First-principles data

According to ωB97M-V/SMD//B3LYP-D4, the aqueous cleavage of the Sn-O bond of Sn(OH)3-OSn(OH)3 (a cluster model of SnO2) by H2SO4 (3 further explicit waters, etchant at 1 mol/L, its parts already together, a path on which the metal first binds the new group) (remark: this method missed its lab check; the metal has fewer neighbors than in many solids, so may react far more easily than its film; the metal may hold too few waters; ωB97M-V's barriers on metals are below measured ones; forms with a further bridge, which can be much lower, were left out) has a gas-phase electronic part of the Gibbs energy barrier at 25 °C of 113.0 kJ/mol, a continuum solvation part of the Gibbs energy barrier at 25 °C of -50.8 kJ/mol, a zero-point part of the Gibbs energy barrier at 25 °C of -5.2 kJ/mol, a thermal enthalpy part of the Gibbs energy barrier at 25 °C of 1.0 kJ/mol and an entropic (-TΔS) part of the Gibbs energy barrier at 25 °C of -4.2 kJ/mol.
According to ωB97M-V/SMD//B3LYP-D4, the silicon nitride wet-etch step in which water, aided by H₃PO₄, cleaves the Si-N bond of the model cluster SiF₃-NHSiH₃ in aqueous solution (3 further explicit waters, etchant at 1 mol/L, associative path) (remark: this method missed its lab check; ωB97M-V's Si-N barriers are far below those from measured etch rates) has a gas-phase electronic part of the Gibbs energy barrier at 25 °C of 0.3 kJ/mol, a continuum solvation part of the Gibbs energy barrier at 25 °C of -24.9 kJ/mol, a zero-point part of the Gibbs energy barrier at 25 °C of 2.0 kJ/mol, a thermal enthalpy part of the Gibbs energy barrier at 25 °C of -5.7 kJ/mol and an entropic (-TΔS) part of the Gibbs energy barrier at 25 °C of 67.4 kJ/mol.
At the ωB97M-V/SMD//B3LYP-D4 level, Ta–O bond scission in TaO(OH)₂-OTaO(OH)₂, a molecular model of Ta₂O₅, via acidic hydrolysis with H₃O⁺ in water (6 further explicit waters, etchant at 1 mol/L, hydrolysis) (remark: this method missed its lab check; the metal has fewer neighbors than in many solids, so may react far more easily than its film; the metal may hold too few waters; ωB97M-V's barriers on metals are below measured ones; forms with a further bridge, which can be much lower, were left out) shows a gas-phase electronic part of the Gibbs energy barrier at 25 °C of 80.7 kJ/mol, a continuum solvation part of the Gibbs energy barrier at 25 °C of 22.9 kJ/mol, a zero-point part of the Gibbs energy barrier at 25 °C of -1.9 kJ/mol, a thermal enthalpy part of the Gibbs energy barrier at 25 °C of -4.2 kJ/mol and an entropic (-TΔS) part of the Gibbs energy barrier at 25 °C of 6.7 kJ/mol.
At the ωB97M-V/SMD//B3LYP-D4 level, the aqueous cleavage of the Si-O bond of Si(OSiH3)3-OH (a cluster model of SiO2) by water (helped by H3PO4) (3 further explicit waters, etchant at 1 mol/L, associative path) (remark: this method missed its lab check) shows a gas-phase electronic part of the Gibbs energy barrier at 25 °C of -20.4 kJ/mol, a continuum solvation part of the Gibbs energy barrier at 25 °C of 32.3 kJ/mol, a zero-point part of the Gibbs energy barrier at 25 °C of 0.9 kJ/mol, a thermal enthalpy part of the Gibbs energy barrier at 25 °C of -5.3 kJ/mol and an entropic (-TΔS) part of the Gibbs energy barrier at 25 °C of 71.7 kJ/mol.
At the ωB97M-V/SMD//B3LYP-D4 level, the aqueous cleavage of the Si-Si bond of SiH2(OH)-SiH2PH2 (a cluster model of phosphorus-doped silicon) by water (3 further explicit waters, in pure water, direct path with no adduct) (remark: this method missed its lab check) shows a gas-phase electronic part of the Gibbs energy barrier at 25 °C of 121.7 kJ/mol, a continuum solvation part of the Gibbs energy barrier at 25 °C of -67.3 kJ/mol, a zero-point part of the Gibbs energy barrier at 25 °C of 4.4 kJ/mol, a thermal enthalpy part of the Gibbs energy barrier at 25 °C of -1.0 kJ/mol and an entropic (-TΔS) part of the Gibbs energy barrier at 25 °C of 43.4 kJ/mol.
According to ωB97M-V/SMD//B3LYP-D4, the Si–N bond-breaking step in wet etching of silicon nitride by aqueous F⁻ (SiF-NH at one corner of a Si₄(NH)₆ cage cluster, H at the others) (3 further explicit waters, etchant at 1 mol/L, associative path) (remark: this method missed its lab check; ωB97M-V's Si-N barriers are far below those from measured etch rates) has a gas-phase electronic part of the Gibbs energy barrier at 25 °C of -63.2 kJ/mol, a continuum solvation part of the Gibbs energy barrier at 25 °C of 43.5 kJ/mol, a zero-point part of the Gibbs energy barrier at 25 °C of 16.4 kJ/mol, a thermal enthalpy part of the Gibbs energy barrier at 25 °C of -4.9 kJ/mol and an entropic (-TΔS) part of the Gibbs energy barrier at 25 °C of 67.4 kJ/mol.
At the ωB97M-V/SMD//B3LYP-D4 level, HF-mediated Si–O bond cleavage of Si(OH)₂F-OH in water (3 further explicit waters, etchant at 1 mol/L, associative path) (remark: this method missed its lab check) shows a gas-phase electronic part of the Gibbs energy barrier at 25 °C of 3.7 kJ/mol, a continuum solvation part of the Gibbs energy barrier at 25 °C of -22.5 kJ/mol, a zero-point part of the Gibbs energy barrier at 25 °C of 7.6 kJ/mol, a thermal enthalpy part of the Gibbs energy barrier at 25 °C of -2.0 kJ/mol and an entropic (-TΔS) part of the Gibbs energy barrier at 25 °C of 52.8 kJ/mol.
At the ωB97M-V/SMD//B3LYP-D4 level, Si–O bond scission by the F⁻ ion in water for the SiH₂(OH)–OSiH₃ cluster model of hydrogen silsesquioxane (HSQ) (3 further explicit waters, etchant at 1 mol/L, associative path) (remark: this method missed its lab check; rough, as its top isn't a saddle) shows a gas-phase electronic part of the Gibbs energy barrier at 25 °C of -91.3 kJ/mol, a continuum solvation part of the Gibbs energy barrier at 25 °C of 84.8 kJ/mol, a zero-point part of the Gibbs energy barrier at 25 °C of 9.7 kJ/mol, a thermal enthalpy part of the Gibbs energy barrier at 25 °C of -6.0 kJ/mol and an entropic (-TΔS) part of the Gibbs energy barrier at 25 °C of 65.7 kJ/mol.
At the ωB97M-V/SMD//B3LYP-D4 level, Si-O cleavage by aqueous HF/HCl in a Si(OSiH₃)(OH)₂-OSiH₃ cluster representing SiO₂ (3 further explicit waters, etchant at 1 mol/L, its parts already together, associative path) (remark: this method missed its lab check) shows a gas-phase electronic part of the Gibbs energy barrier at 25 °C of -46.8 kJ/mol, a continuum solvation part of the Gibbs energy barrier at 25 °C of 36.2 kJ/mol, a zero-point part of the Gibbs energy barrier at 25 °C of 9.4 kJ/mol, a thermal enthalpy part of the Gibbs energy barrier at 25 °C of -1.8 kJ/mol and an entropic (-TΔS) part of the Gibbs energy barrier at 25 °C of 62.0 kJ/mol.
According to ωB97M-V/SMD//B3LYP-D4, the aqueous cleavage of the B-O bond of B(OH)2-OPO(OH)2 (a cluster model of borophosphosilicate glass) by water (3 further explicit waters, in pure water, associative path) (remark: this method missed its lab check) has a gas-phase electronic part of the Gibbs energy barrier at 25 °C of 109.3 kJ/mol, a continuum solvation part of the Gibbs energy barrier at 25 °C of -94.6 kJ/mol, a zero-point part of the Gibbs energy barrier at 25 °C of 1.7 kJ/mol, a thermal enthalpy part of the Gibbs energy barrier at 25 °C of -1.8 kJ/mol and an entropic (-TΔS) part of the Gibbs energy barrier at 25 °C of 5.9 kJ/mol.
At the ωB97M-V/SMD//B3LYP-D4 level, the SiH(GeH₃)₂-SiH₃ + H₂O₂ reaction in water (Si-Si bond oxidation, SiGe cluster model) (3 further explicit waters, etchant at 1 mol/L, one-step oxidation) (remark: this method missed its lab check) shows a gas-phase electronic part of the Gibbs energy barrier at 25 °C of 60.4 kJ/mol, a continuum solvation part of the Gibbs energy barrier at 25 °C of 14.4 kJ/mol, a zero-point part of the Gibbs energy barrier at 25 °C of 0.4 kJ/mol, a thermal enthalpy part of the Gibbs energy barrier at 25 °C of -4.0 kJ/mol and an entropic (-TΔS) part of the Gibbs energy barrier at 25 °C of 62.6 kJ/mol.
According to ωB97M-V/SMD//B3LYP-D4, the aqueous cleavage of the Si-Br bond of SiH3-Br by acid hydrolysis with H3O⁺ (3 further explicit waters, etchant at 1 mol/L, associative path) (remark: this method missed its lab check; rough, as its top isn't a saddle; probably too high, as the hydronium must stay beside the bond) has a gas-phase electronic part of the Gibbs energy barrier at 25 °C of 57.8 kJ/mol, a continuum solvation part of the Gibbs energy barrier at 25 °C of -53.3 kJ/mol, a zero-point part of the Gibbs energy barrier at 25 °C of 5.1 kJ/mol, a thermal enthalpy part of the Gibbs energy barrier at 25 °C of 0.8 kJ/mol and an entropic (-TΔS) part of the Gibbs energy barrier at 25 °C of 44.0 kJ/mol.
According to ωB97M-V/SMD//B3LYP-D4, Si–Cl bond cleavage by HF₂⁻ in aqueous solution in the Si(OSiH₃)₂(OH)-Cl cluster model of SiO₂ with residual Cl (3 further explicit waters, etchant at 1 mol/L, direct path with no adduct) (remark: this method missed its lab check) has a gas-phase electronic part of the Gibbs energy barrier at 25 °C of -84.0 kJ/mol, a continuum solvation part of the Gibbs energy barrier at 25 °C of 53.7 kJ/mol, a zero-point part of the Gibbs energy barrier at 25 °C of 10.1 kJ/mol, a thermal enthalpy part of the Gibbs energy barrier at 25 °C of -0.2 kJ/mol and an entropic (-TΔS) part of the Gibbs energy barrier at 25 °C of 56.3 kJ/mol.
At the ωB97M-V/SMD//B3LYP-D4 level, water attack on cluster-modeled Ga₂O₃ (Ga(OH)F(H₂O)-OGa(OH)₂(H₂O)) with Ga-O bond rupture in aqueous solution (3 further explicit waters, in pure water, hydrolysis) (remark: this method missed its lab check; the metal has fewer neighbors than in many solids, so may react far more easily than its film; the metal may hold too few waters; ωB97M-V's barriers on metals are below measured ones; forms with a further bridge, which can be much lower, were left out) shows a gas-phase electronic part of the Gibbs energy barrier at 25 °C of 39.6 kJ/mol, a continuum solvation part of the Gibbs energy barrier at 25 °C of -16.5 kJ/mol, a zero-point part of the Gibbs energy barrier at 25 °C of 0.4 kJ/mol, a thermal enthalpy part of the Gibbs energy barrier at 25 °C of -2.6 kJ/mol and an entropic (-TΔS) part of the Gibbs energy barrier at 25 °C of 5.9 kJ/mol.
At the ωB97M-V/SMD//B3LYP-D4 level, the aqueous cleavage of the Ge-S bond of Ge(OH)3-SGeH3 (a cluster model of sulfur-passivated germanium) by H3PO4 (3 further explicit waters, etchant at 1 mol/L, associative path) (remark: this method missed its lab check) shows a gas-phase electronic part of the Gibbs energy barrier at 25 °C of -56.6 kJ/mol, a continuum solvation part of the Gibbs energy barrier at 25 °C of 77.2 kJ/mol, a zero-point part of the Gibbs energy barrier at 25 °C of 2.8 kJ/mol, a thermal enthalpy part of the Gibbs energy barrier at 25 °C of -4.5 kJ/mol and an entropic (-TΔS) part of the Gibbs energy barrier at 25 °C of 66.4 kJ/mol.
At the ωB97M-V/SMD//B3LYP-D4 level, the breaking of the Sc-O bond in a cluster model of Sc₂O₃, ScF₂(H₂O)-OSc(OH)₂(H₂O), on reaction with HF in the aqueous phase (3 further explicit waters, etchant at 1 mol/L, a path on which the metal first binds the new group) (remark: this method missed its lab check; rough, as its top isn't a saddle; the metal has fewer neighbors than in many solids, so may react far more easily than its film; the metal may hold too few waters; ωB97M-V's barriers on metals are below measured ones; forms with a further bridge, which can be much lower, were left out) shows a gas-phase electronic part of the Gibbs energy barrier at 25 °C of 90.3 kJ/mol, a continuum solvation part of the Gibbs energy barrier at 25 °C of -42.3 kJ/mol, a zero-point part of the Gibbs energy barrier at 25 °C of 1.8 kJ/mol, a thermal enthalpy part of the Gibbs energy barrier at 25 °C of -3.4 kJ/mol and an entropic (-TΔS) part of the Gibbs energy barrier at 25 °C of 6.5 kJ/mol.